{"formula": "rhombohedral Mg2SeTe", "sg": "R-3m", "xc": "PBEsol", "C13 [GPa]": 32.96, "C33 [GPa]": 104.3, "C44 [GPa]": 39.04, "Poisson's ratio (Voigt–Reuss–Hill average)": 0.228, "longitudinal sound speed in the polycrystalline material [km/s]": 4.810, "isotropic aggregate V_S [km/s]": 2.854}
{"formula": "β-As2Te3", "sg": "R-3m", "case": "-1.5% uniaxial strain along [0001]", "xc": "r2SCAN+D3(BJ)", "average lateral strain [%]": 0.287}
{"formula": "monoclinic Pb4SSe2Te", "sg": "P2/m", "case": "+1.6% biaxial strain parallel to (001)", "xc": "PBEsol", "elastic strain energy [meV per atom]": 2.886, "mean in-plane normal stress in the tension-positive convention [GPa]": 1.011}
{"formula": "CdI2-type SiS2", "sg": "P-3m1", "case": "under uniaxial strain of +1% in the [11-20] direction, other dimensions fixed", "xc": "HSE06+D3(BJ)", "calculated minimum direct band gap [eV]": 2.845}
{"formula": "trigonal Ga4TeS3", "sg": "P3m1", "case": "-2.25% biaxial strain parallel to (0001)", "xc": "r2SCAN+rVV10", "volume per atom [Å³ per atom]": 22.9}
{"formula": "MoZnInF6", "sg": "P312", "xc": "evGW0@r2SCAN", "calculated E_gap [eV]": 5.02}
{"formula": "hexagonal BaBr2", "case": "-1.5% uniaxial strain parallel to [1-100]", "xc": "LDA", "elastic strain energy [meV per atom]": 0.849, "applied uniaxial stress (σ > 0 for tension) [GPa]": -0.562}
{"formula": "tetragonal Sc8Zr2ZnHg", "sg": "I4/mmm", "case": "-2% uniaxial strain parallel to [110]", "xc": "r2SCAN", "remark": "without LO-TO splitting", "ω_max(Γ) [1/cm]": 231}